Calculated properties

[r2SCAN] ZnMnZr₂ (P4/mmm): absolute value of the nuclear quadrupole coupling constant of manganese = 14.5 MHz, highest NQR transition frequency for Mn = 4.35 MHz, main component Vzz of the EFG tensor at Zn = -0.04 ×10²¹ V/m², asymmetry parameter of the electric field gradient at Zn = 0.00, absolute value of the nuclear quadrupole coupling constant of zinc = 0.129 MHz, highest NQR transition frequency for Zn = 0.039 MHz